crystal; case; functional; remark; result
Zr–O scission reaction between H3PO4 and a water-solvated zirconium silicate cluster (Zr(OH)3-OSi(OH)3); plus 3 explicit H2O, etchant conc. 1 M, route beginning with attachment of the incoming group to the metal; ωB97M-V/SMD//B3LYP-D4; "this method missed its lab check; the metal has fewer neighbors than in many solids, so may react far more easily than its film; the metal may hold too few waters; ωB97M-V's barriers on metals are below measured ones; forms with a further bridge, which can be much lower, were left out"; "Gibbs free energy of activation ΔG‡ at 25 °C for the greatest climb from the reactants or any previously reached minimum 51.0 kJ mol⁻¹; decadic logarithm of the Eyring–Polanyi rate per bond in s⁻¹ at 25 °C with etchant at 1 mol dm⁻³ 3.9"
aqueous cleavage of the Si-O bond of Si(CH3)3-OSi(OH)3 (a cluster model of a silylated oxide or low-k film) by water (helped by H2PO4⁻); explicit solvation by 3 extra waters, 1 molar etchant, direct channel, not via an adduct; r2SCAN-D4/SMD//B3LYP-D4; this method missed its lab check; "Gibbs free energy of activation ΔG‡ at 25 °C for the greatest climb from the reactants or any previously reached minimum 109.1 kJ mol⁻¹; decadic logarithm of the Eyring–Polanyi rate per bond in s⁻¹ at 25 °C with etchant at 1 mol dm⁻³ -6.3"
the aqueous cleavage of the Si-O bond of Si(OH)3-OTi(OH)3 (a cluster model of a silicate of Ti) by H3PO4; 3 further explicit waters, etchant at 1 mol/L, an alternative to the lowest path found, associative path; r2SCAN-D4/SMD//B3LYP-D4; "this method missed its lab check; the metal has fewer neighbors than in many solids, so may react far more easily than its film; the metal may hold too few waters; forms with a further bridge, which can be much lower, were left out"; Gibbs free energy of activation ΔG‡ at 25 °C for the greatest climb from the reactants or any previously reached minimum 72.3 kJ mol⁻¹
Si–O bond cleavage in the aluminum silicate cluster model Si(OH)3–OAl(OH)2(H2O) by F⁻ in aqueous solution; 3 additional explicit water molecules, 1 M etchant, associative pathway, not the lowest path found; r2SCAN-D4/SMD//B3LYP-D4; "this method missed its lab check; the metal has fewer neighbors than in many solids, so may react far more easily than its film; the metal may hold too few waters; forms with a further bridge, which can be much lower, were left out"; Gibbs free energy of activation ΔG‡ at 25 °C for the greatest climb from the reactants or any previously reached minimum 61.8 kJ mol⁻¹
Ga–P bond cleavage in Ga(OH)2(H2O)-PH2 (a cluster model of GaP) by OH⁻ in aqueous solution; no further explicit waters, etchant at 1 mol/L, hydrolysis; ωB97M-V/C-PCM//B3LYP-D4; "this method missed its lab check; the metal has fewer neighbors than in many solids, so may react far more easily than its film; the metal may hold too few waters; with so few waters the separated reactants lie too high, so the etchant seems too reactive; ωB97M-V's barriers on metals are below measured ones"; "Gibbs free energy of activation ΔG‡ at 25 °C for the greatest climb from the reactants or any previously reached minimum 98.3 kJ mol⁻¹; decadic logarithm of the Eyring–Polanyi rate per bond in s⁻¹ at 25 °C with etchant at 1 mol dm⁻³ -4.4"
rupture of the Si–N bond of Si(NHSiH3)2(OH)-NHSiH3 (a molecular model of silicon nitride) by the OH⁻ anion together with the N(CH3)4⁺ cation in water; associative reaction path, 1 M etchant as a preformed complex, 3 added explicit waters; r2SCAN-D4/SMD//B3LYP-D4; "this method missed its lab check; ωB97M-V's Si-N barriers are far below those from measured etch rates"; "Gibbs free energy of activation ΔG‡ at 25 °C for the greatest climb from the reactants or any previously reached minimum 57.7 kJ mol⁻¹; log10 of the pseudo-first-order Eyring rate constant per bond in s⁻¹ at 25 °C and 1 mol/L preassociated etchant 2.7"
aqueous-phase reaction of F⁻ with Si(GeH3)2(SiH3)-H (SiGe cluster model) that breaks the Si-H bond; 1 M etchant, 3 more waters treated explicitly, associative channel; LC-ωPBE-D3(BJ)/SMD//B3LYP-D4; this method missed its lab check; "Gibbs free energy of activation ΔG‡ at 25 °C for the greatest climb from the reactants or any previously reached minimum 135.5 kJ mol⁻¹; decadic logarithm of the Eyring–Polanyi rate per bond in s⁻¹ at 25 °C with etchant at 1 mol dm⁻³ -11.0"
aqueous cleavage of the Zn-O bond of Zn(OH)(H2O)2-OSn(OH)3 (a cluster model of an oxide of In, Ga, Zn or Sn, such as IGZO or ITO) by water; hydrolytic cleavage in neat water with 3 additional explicit waters; ωB97M-V/C-PCM//B3LYP-D4; "this method missed its lab check; the metal has fewer neighbors than in many solids, so may react far more easily than its film; the metal may hold too few waters; ωB97M-V's barriers on metals are below measured ones; forms with a further bridge, which can be much lower, were left out"; "Gibbs free energy of activation ΔG‡ at 25 °C for the greatest climb from the reactants or any previously reached minimum 25.5 kJ mol⁻¹; log10(k_Eyring/s⁻¹) per bond at 25 °C in pure water 8.3"
the aqueous oxidation of the Si-Si bond of Si(OH)3-SiH3 (a cluster model of silicon) by H2O2; 1 further explicit water, etchant at 1 mol/L, an alternative to the lowest path found, one-step oxidation; LC-ωPBE-D3(BJ)/SMD//B3LYP-D4; this method missed its lab check; Gibbs free energy of activation ΔG‡ at 25 °C for the greatest climb from the reactants or any previously reached minimum 166.5 kJ mol⁻¹
aqueous cleavage of the Zn-O bond of Zn(OH)(H2O)2-OZn(OH)(H2O)2 (a cluster model of an oxide of In, Ga, Zn or Sn, such as IGZO or ITO) by HO2⁻ (keeping its O-O bond); plus 3 explicit H2O, etchant conc. 1 M, route beginning with attachment of the incoming group to the metal; ωB97M-V/SMD//B3LYP-D4; "this method missed its lab check; the metal has fewer neighbors than in many solids, so may react far more easily than its film; the metal may hold too few waters; ωB97M-V's barriers on metals are below measured ones; forms with a further bridge, which can be much lower, were left out"; "Gibbs free energy of activation ΔG‡ at 25 °C for the greatest climb from the reactants or any previously reached minimum 23.6 kJ mol⁻¹; decadic logarithm of the Eyring–Polanyi rate per bond in s⁻¹ at 25 °C with etchant at 1 mol dm⁻³ 8.7"
rupture of the Si–O bond of the HSQ model compound SiH2(OH)–OSiH3 by the combined action of HF and H3O⁺ in aqueous media; associative reaction path, 1 M etchant as a preformed complex, 3 added explicit waters; ωB97M-V/C-PCM//B3LYP-D4; this method missed its lab check; "Gibbs free energy of activation ΔG‡ at 25 °C for the greatest climb from the reactants or any previously reached minimum 64.8 kJ mol⁻¹; log10 of the pseudo-first-order Eyring rate constant per bond in s⁻¹ at 25 °C and 1 mol/L preassociated etchant 1.4"
aqueous cleavage of the Ga-N bond of [Ga(OH)3-NH2]⁻ (a cluster model of GaN in an alkali) by acid hydrolysis with H3O⁺; hydrolytic pathway, 1 M etchant, 3 added explicit waters; r2SCAN-D4/SMD//B3LYP-D4; "this method missed its lab check; the metal has fewer neighbors than in many solids, so may react far more easily than its film; the metal may hold too few waters; ωB97M-V's barriers on metals are below measured ones"; "Gibbs free energy of activation ΔG‡ at 25 °C for the greatest climb from the reactants or any previously reached minimum 36.5 kJ mol⁻¹; decadic logarithm of the Eyring–Polanyi rate per bond in s⁻¹ at 25 °C with etchant at 1 mol dm⁻³ 6.4"
aqueous oxidation of the Si-Si bond of Si(GeH3)(SiH3)(OH)-SiH3 (a cluster model of SiGe) by HO2⁻; microsolvated by 3 additional H2O, c(etchant) = 1 mol/L, oxidation in multiple steps; ωB97M-V/SMD//B3LYP-D4; this method missed its lab check; "Gibbs free energy of activation ΔG‡ at 25 °C for the greatest climb from the reactants or any previously reached minimum 32.9 kJ mol⁻¹; decadic logarithm of the Eyring–Polanyi rate per bond in s⁻¹ at 25 °C with etchant at 1 mol dm⁻³ 7.0; dilute-limit log k at 25 °C (k = second-order Eyring rate constant per bond in M⁻¹ s⁻¹) 9.8"
the aqueous cleavage of the In-Sb bond of InCl2(H2O)-SbH2 (a cluster model of InSb) by H3PO4; 3 further explicit waters, etchant at 1 mol/L, a path on which the metal first binds the new group; ωB97M-V/C-PCM//B3LYP-D4; "this method missed its lab check; the metal has fewer neighbors than in many solids, so may react far more easily than its film; the metal may hold too few waters; ωB97M-V's barriers on metals are below measured ones"; "Gibbs free energy of activation ΔG‡ at 25 °C for the greatest climb from the reactants or any previously reached minimum 116.3 kJ mol⁻¹; decadic logarithm of the Eyring–Polanyi rate per bond in s⁻¹ at 25 °C with etchant at 1 mol dm⁻³ -7.6"
Si–O bond cleavage by H3PO4 in the low-k organosilicate cluster model Si(CH3)(OH)2-OSi(OH)3 in aqueous solution; 3 additional H2O treated explicitly, etchant at 1 mol dm⁻³, associative route as a second alternative to the lowest found; ωB97M-V/C-PCM//B3LYP-D4; this method missed its lab check; Gibbs free energy of activation ΔG‡ at 25 °C for the greatest climb from the reactants or any previously reached minimum 99.8 kJ mol⁻¹
Si–Ge bond cleavage in Si(GeH3)2(OH)-GeH3 (a cluster model of SiGe) by OH⁻ in aqueous solution; 1 M etchant, 3 more waters treated explicitly, associative channel; ωB97M-V/C-PCM//B3LYP-D4; "this method missed its lab check; ωB97M-V's barriers for Ge and SiGe are far above those from measured etch rates"; "Gibbs free energy of activation ΔG‡ at 25 °C for the greatest climb from the reactants or any previously reached minimum 49.3 kJ mol⁻¹; decadic logarithm of the Eyring–Polanyi rate per bond in s⁻¹ at 25 °C with etchant at 1 mol dm⁻³ 4.2"
cleavage of the Y–O bond by aqueous F⁻ in the Y(OH)F(H2O)-OY(OH)2(H2O) cluster model of Y2O3; plus 3 explicit H2O, etchant conc. 1 M, route beginning with attachment of the incoming group to the metal; PBE0-D3(BJ)/SMD//B3LYP-D4; "this method missed its lab check; the metal has fewer neighbors than in many solids, so may react far more easily than its film; the metal may hold too few waters; ωB97M-V's barriers on metals are below measured ones; forms with a further bridge, which can be much lower, were left out"; "Gibbs free energy of activation ΔG‡ at 25 °C for the greatest climb from the reactants or any previously reached minimum 34.7 kJ mol⁻¹; decadic logarithm of the Eyring–Polanyi rate per bond in s⁻¹ at 25 °C with etchant at 1 mol dm⁻³ 6.7"
cleavage of the Si–Si bond in the Si cluster model Si(SiH3)(OH)2-SiH3 by HF in water; 1 M etchant, 3 more waters treated explicitly, associative channel; ωB97M-V/SMD//B3LYP-D4; this method missed its lab check; "Gibbs free energy of activation ΔG‡ at 25 °C for the greatest climb from the reactants or any previously reached minimum 70.8 kJ mol⁻¹; decadic logarithm of the Eyring–Polanyi rate per bond in s⁻¹ at 25 °C with etchant at 1 mol dm⁻³ 0.4; dilute-limit log k at 25 °C (k = second-order Eyring rate constant per bond in M⁻¹ s⁻¹) 0.4"
cleavage of the Si–Ge bond by NH3 in water for the SiH2(GeH3)-GeH3 cluster model of SiGe; explicit solvation by 3 extra waters, 1 molar etchant, direct channel, not via an adduct; LC-ωPBE-D3(BJ)/SMD//B3LYP-D4; "this method missed its lab check; ωB97M-V's barriers for Ge and SiGe are far above those from measured etch rates"; "Gibbs free energy of activation ΔG‡ at 25 °C for the greatest climb from the reactants or any previously reached minimum 134.7 kJ mol⁻¹; decadic logarithm of the Eyring–Polanyi rate per bond in s⁻¹ at 25 °C with etchant at 1 mol dm⁻³ -10.8"
the aqueous cleavage of the Si-O bond of Si(OH)3-OZr(OH)3 (a cluster model of a silicate of Zr) by HF; 3 further explicit waters, etchant at 1 mol/L, an alternative to the lowest path found, associative path; LC-ωPBE-D3(BJ)/SMD//B3LYP-D4; "this method missed its lab check; the metal has fewer neighbors than in many solids, so may react far more easily than its film; the metal may hold too few waters; forms with a further bridge, which can be much lower, were left out"; Gibbs free energy of activation ΔG‡ at 25 °C for the greatest climb from the reactants or any previously reached minimum 66.1 kJ mol⁻¹
the aqueous cleavage of the Si-O bond of SiF3-OSi(OH)3 (a cluster model of SiO2) by NH2OH (by its O); 3 further explicit waters, etchant at 1 mol/L, associative path; LC-ωPBE-D3(BJ)/SMD//B3LYP-D4; "this method missed its lab check; a lower path may exist"; "Gibbs free energy of activation ΔG‡ at 25 °C for the greatest climb from the reactants or any previously reached minimum 42.2 kJ mol⁻¹; decadic logarithm of the Eyring–Polanyi rate per bond in s⁻¹ at 25 °C with etchant at 1 mol dm⁻³ 5.4"
the aqueous cleavage of the Si-O bond of Si(SiH3)3-OH (a cluster model of silicon) by HF with H3O⁺; 3 further explicit waters, etchant at 1 mol/L, its parts already together, direct path with no adduct; PBE0-D3(BJ)/SMD//B3LYP-D4; this method missed its lab check; "Gibbs free energy of activation ΔG‡ at 25 °C for the greatest climb from the reactants or any previously reached minimum 54.2 kJ mol⁻¹; log10 of the pseudo-first-order Eyring rate constant per bond in s⁻¹ at 25 °C and 1 mol/L preassociated etchant 3.3"
hydrolysis of the Si–O bond of Si(CH3)3-OCH2CH3 in aqueous solution; adduct-free direct route in pure H₂O, 3 explicit waters in addition to the reactants; LC-ωPBE-D3(BJ)/SMD//B3LYP-D4; this method missed its lab check; "Gibbs free energy of activation ΔG‡ at 25 °C for the greatest climb from the reactants or any previously reached minimum 144.9 kJ mol⁻¹; log10(k_Eyring/s⁻¹) per bond at 25 °C in pure water -12.6"
the aqueous oxidation of the Si-Ge bond of SiF3-GeH3 (a cluster model of SiGe) by peracetic acid; 3 further explicit waters, etchant at 1 mol/L, multistep oxidation; PBE0-D3(BJ)/SMD//B3LYP-D4; "this method missed its lab check; ωB97M-V's barriers for Ge and SiGe are far above those from measured etch rates"; "Gibbs free energy of activation ΔG‡ at 25 °C for the greatest climb from the reactants or any previously reached minimum 35.6 kJ mol⁻¹; decadic logarithm of the Eyring–Polanyi rate per bond in s⁻¹ at 25 °C with etchant at 1 mol dm⁻³ 6.6"
neutral hydrolysis of the Ta–N bond of TaO(OH)2-NHTaO(OH)2 (a model cluster for the oxidized tantalum nitride surface) in water; hydrolytic cleavage in neat water with 3 additional explicit waters; PBE0-D3(BJ)/SMD//B3LYP-D4; "this method missed its lab check; the metal has fewer neighbors than in many solids, so may react far more easily than its film; the metal may hold too few waters; ωB97M-V's barriers on metals are below measured ones; forms with a further bridge, which can be much lower, were left out"; "Gibbs free energy of activation ΔG‡ at 25 °C for the greatest climb from the reactants or any previously reached minimum 40.9 kJ mol⁻¹; log10(k_Eyring/s⁻¹) per bond at 25 °C in pure water 5.6"
GeHF2–SiH3 + H2O (aqueous Ge–Si cleavage, SiGe cluster model); in neat water with 3 additional explicit waters, associative route; ωB97M-V/C-PCM//B3LYP-D4; "this method missed its lab check; ωB97M-V's barriers for Ge and SiGe are far above those from measured etch rates"; "Gibbs free energy of activation ΔG‡ at 25 °C for the greatest climb from the reactants or any previously reached minimum 177.3 kJ mol⁻¹; log10(k_Eyring/s⁻¹) per bond at 25 °C in pure water -18.3"
cleavage of the Si–O bond by aqueous F⁻ in the Si(OSiH3)2(OH)-OH cluster model of SiO2; 1 M etchant, 3 more waters treated explicitly, associative channel; PBE0-D3(BJ)/SMD//B3LYP-D4; this method missed its lab check; "Gibbs free energy of activation ΔG‡ at 25 °C for the greatest climb from the reactants or any previously reached minimum 88.0 kJ mol⁻¹; decadic logarithm of the Eyring–Polanyi rate per bond in s⁻¹ at 25 °C with etchant at 1 mol dm⁻³ -2.6"
the aqueous cleavage of the Si-H bond of SiH2F-H by water; 3 further explicit waters, in pure water, associative path; DLPNO-CCSD(T)/CBS//B3LYP-D4 plus ωB97M-V/SMD solvation; this method missed its lab check; "Gibbs free energy of activation ΔG‡ at 25 °C for the greatest climb from the reactants or any previously reached minimum 83.7 kJ mol⁻¹; log10(k_Eyring/s⁻¹) per bond at 25 °C in pure water -1.9"
H3O⁺-mediated Si–N bond hydrolysis in Si(CH2SiH3)(OH)2–NHSiH3 (SiCN cluster model) in aqueous solution; 1 M etchant, 3 more waters treated explicitly, associative channel; ωB97M-V/C-PCM//B3LYP-D4; "this method missed its lab check; ωB97M-V's Si-N barriers are far below those from measured etch rates"; "Gibbs free energy of activation ΔG‡ at 25 °C for the greatest climb from the reactants or any previously reached minimum 44.0 kJ mol⁻¹; decadic logarithm of the Eyring–Polanyi rate per bond in s⁻¹ at 25 °C with etchant at 1 mol dm⁻³ 5.1"
aqueous oxidation of the Si-H bond of Si-H at a corner of a ten-atom cage cut from silicon and capped with H, as on a (111) face (a cluster model of silicon) by H2O2; 3 additional explicit water molecules, 1 M etchant, single-step oxidation, alternative to the lowest pathway found; ωB97M-V/C-PCM//B3LYP-D4; "this method missed its lab check; probably too high, as this functional overestimates saddles with a long O-O bond"; Gibbs free energy of activation ΔG‡ at 25 °C for the greatest climb from the reactants or any previously reached minimum 177.1 kJ mol⁻¹
aqueous Ge–O cleavage reaction between Cl⁻ and Ge(OH)3-OSiH3 (a molecular model of the oxide of SiGe); 1 M etchant, 3 more waters treated explicitly, associative channel; LC-ωPBE-D3(BJ)/SMD//B3LYP-D4; this method missed its lab check; "Gibbs free energy of activation ΔG‡ at 25 °C for the greatest climb from the reactants or any previously reached minimum 82.7 kJ mol⁻¹; decadic logarithm of the Eyring–Polanyi rate per bond in s⁻¹ at 25 °C with etchant at 1 mol dm⁻³ -1.7"
Zr–O scission in ZrO2 by NH2OH(aq) (attacking atom: O, cluster model: Zr(OH)3-OZr(OH)3); explicit solvation by 3 extra waters, 1 molar etchant, direct channel, not via an adduct; LC-ωPBE-D3(BJ)/SMD//B3LYP-D4; "this method missed its lab check; the metal has fewer neighbors than in many solids, so may react far more easily than its film; the metal may hold too few waters; ωB97M-V's barriers on metals are below measured ones; forms with a further bridge, which can be much lower, were left out"; "Gibbs free energy of activation ΔG‡ at 25 °C for the greatest climb from the reactants or any previously reached minimum 50.2 kJ mol⁻¹; decadic logarithm of the Eyring–Polanyi rate per bond in s⁻¹ at 25 °C with etchant at 1 mol dm⁻³ 4.0"